Simulation summary

α-Al2O3 in R-3c, interstitial Ru, charge -1, spin 1/2, about C1 symmetry, nucleus: O with 3 Al at 1.83 to 1.93 Å and 1 Ru at 2.25 Å, 2.25 Å from the atom with the most spin by r²SCAN on HSE06 geometries (remark: this charge is never the stable one) -> ¹⁷O C_Q 1.86 MHz, Voronoi spin population of the atom 0.082 electrons
substitutional S_Si at the coincidence-site interface of C54-structure TiSi2(001) with TiN(111) terminated by N, one solute atom per 1.38 nm², matched at 7:19 surface cells, rotated by 4.2°, TiN strained by -3.1% and -3.6%, with a the shortest axis and c the longest by RPBE (remark: not checked against measurements; an idealized interface, with no sites tried inside the TiN) -> min E_seg vs. substitutional solute in bulk TiSi2 (E_seg < 0: segregation favored) -0.61 eV
C on O's site with added H near the interface of amorphous Al2O3 on amorphous In3GaZn2O8, 5.3 Å into the amorphous In3GaZn2O8 from interface 1 by TASK (remark: one site in one model; the glass itself may hold the carrier; the passivant doesn't stay bonded at the defect; includes a wider rearrangement of the stack; an unsure charge correction; its depth differs with its charge; the same calculation in HSE06 missed its lab check) -> +7/+5 trap level above the valence band edge of amorphous In3GaZn2O8 1.48 eV
bixbyite Sc2O3, point defect Cd_Sc, on the 8a site with 6 O neighbours at a mean 2.12 Å, with the pure elements as reservoirs by HSE06 (remark: a lower state may be missing; a hybrid suits this metal reservoir poorly; not checked against measurements) -> formation energy (E_F = E_g/2) 7.04 eV, lowest-formation-energy charge state at midgap -1 e, energy of formation for net charge -1 with the electron chemical potential at the VBM 9.89 eV
an intermediate of the gas-phase protolysis Ta(OH)2I3 + H2O → Ta(OH)3I2 + HI, singlet, whose only reacting bonds are the old H-O and the new Ta-O by ωB97M-V//ωB97X-D3(BJ) (remark: not checked against measurements) -> ΔH(298 K) relative to separated reactants -20.7 kJ mol⁻¹
rhombohedral Sb2Te3 in R-3m, K on Sb's site by HSE06 + a hydrogenic model with r²SCAN's band mass (remark: an unsure finite-size correction; spin-orbit coupling matters here, and is left out; this method missed its lab check) -> (0/-) charge transition level above the VBM 0.00 eV, (0/-) charge transition level below the CBM 0.47 eV, (-/2-) charge transition level above the VBM 0.00 eV, (-/2-) charge transition level below the CBM 0.47 eV
amorphous In-Ga-Zn oxide (In:Ga:Zn = 4:1:1), O atom (bonded to 4 In; 2.88 Å from the defect) at an O vacancy holding one H (charge +1; as H on metal; the missing O was bonded to 3 In; nearest metals In at 2.1 Å, In at 2.2 Å, In at 2.2 Å, In at 3.0 Å and In at 3.5 Å) by r2SCAN (remark: such values missed their lab check; a learned potential made the glass) -> NQCC C_Q for ¹⁷O 2.01 MHz, electric field gradient asymmetry parameter 0.76
Mo2C in Pbcn, V on Mo's site by r2SCAN (remark: not checked against measurements) -> V impurity formation energy, referenced to bulk V and bulk Mo -0.76 eV
reaction Rh(C2H4)2(acac)(g) + 7 NH3(g) → Rh(s) + 7 HCN(g) + 2 CO(g) + 29/2 H2(g), acac: acetylacetonate by ωB97M(2) with measured sublimation enthalpies (remark: the same calculation in ωB97M-V missed its lab check) -> change in enthalpy on reaction, ΔH, at 298 K 13.78 eV
baddeleyite-type HfO2, Ba_Hf–S_O complex, charge -1, spin 1/2, on the O site with 3 Hf at a mean 2.08 Å, about C1 symmetry by HSE06 (remark: this charge is never the stable one) -> total barium spin population 0.03 electrons, total hafnium spin population 0.00 electrons, total oxygen spin population 0.41 electrons, total sulfur spin population 0.57 electrons
Mo(N(CH3)2)4(a) → Mo(N(CH3)2)3(a) + N(CH3)2(a) on Mo(321) at an Al precoverage of 5.4 nm⁻², 1.67 nm² cell by RPBE//rev-vdW-DF2 (remark: the reactant is unbound in this method, so this means little; the top lies below the separated reactants or products) -> intrinsic activation energy of the surface step, from the adsorbed reactant -0.06 eV
amorphous InGaZnO4 surface with 6.9 OH groups per nm², band of the symmetric Mo-O stretch of O bonded to Mo (one mode per cell) at the reacting site before the step O-MoO2Cl* + H2O → O-MoO2(OH)* + HCl (earlier: MoO2Cl2 binds at O-H and loses Cl as HCl), 1.2 nm² cell by rev-vdW-DF2 (remark: such values missed their lab check in r2SCAN+rVV10; one small patch, and a learned potential made the glass) -> ω_harm 954 cm^-1
ordered Hf0.5Zr0.5O2 in Pc, Al_Zr–Ti_Hf complex, an ordered alloy, in its lowest form at each charge by HSE06 (remark: the pair may not be bound; the supercell may bias an open shell's anisotropy; not checked against measurements) -> formation enthalpy change ΔH_f of the defect (q = -3, E_F = E_VBM) at -1.5% hydrostatic volumetric strain 54 meV, formation enthalpy change ΔH_f of the defect (q = -3, E_F = E_VBM) at +1.5% hydrostatic volumetric strain -61 meV, E_form(ε_biax = -2%) − E_form(ε_biax = 0), (001) plane, q = -3, E_F = E_V -84 meV, E_form(ε_biax = +2%) − E_form(ε_biax = 0), (001) plane, q = -3, E_F = E_V -101 meV, ΔE_f (q = -3, E_F = E_VBM) at -1% strain under uniaxial stress along [100] -18 meV, ΔE_f (q = -3, E_F = E_VBM) at +1% strain under uniaxial stress along [100] -9 meV
TiN(001)/m-ZrO2(010)/TiN(001) stack with 5.5 extra O atoms per nm², O atom (bonded to 1 Mg at 2.06 Å and 3 Zr at 2.10 to 2.30 Å; bonded to the added Mg; 4.4 Å into the monoclinic ZrO2(010) from the electrode's outer plane) at Mg on Zr's site (3.2 Å into the monoclinic ZrO2(010) from the electrode's outer plane) in a stack by PBEsol ΔSCF on r²SCAN geometries (remark: atoms' shifts narrowly missed their lab check; one small model of the interface; includes a wider rearrangement of the stack) -> O 1s chemical shift relative to the same atom in the absence of the defect -0.19 eV, O 1s chemical shift due to initial-state effects, relative to the same atom in the defect-free system -0.35 eV, O 1s chemical shift due to final-state effects, relative to the same atom in the defect-free system 0.16 eV
amorphous Ga-Zn mixed oxide with a molar Ga-to-Zn ratio of 1:1, Zn atom (neighbours O at 1.92, 1.94 and 2.08 Å; H at 1.59 Å; nearest metal Zn at 2.83 Å; 1.59 Å from the defect) at interstitial H (charge -1; as H on metal; nearest metals Zn at 1.6 Å, Zn at 1.8 Å, Ga at 3.1 Å, Ga at 3.1 Å and Zn at 3.3 Å) by r2SCAN (remark: not checked against measurements; a learned potential made the glass; usually not the lowest form at this charge; without the cell's charged background, about 0.2 eV higher per unit of positive charge; with the core hole its sign may differ) -> initial-state Zn 1s core-level binding energy shift relative to the Zn average in the defect-free film 0.20 eV, initial-state Zn 1s core-level shift (CLS) from the same atom's binding energy in the pristine structure 0.10 eV
fluorinated wurtzite ZnO(10-10), with 11.9 F per nm², etch step *ZnF + HF(g) → *ZnF-F + H (on 1 O), where F is shared with Zn and Zn (HF splitting its H-F bond), at a site with one Zn that starts bonded to O at 1.88, O at 1.93, O at 1.99 and F at 2.05 Å, 1.34 nm² cell by r²SCAN+rVV10 (remark: the surface is metastable, as it has a lower form) -> d(Zn–F) of the new bond in the product 2.21 Å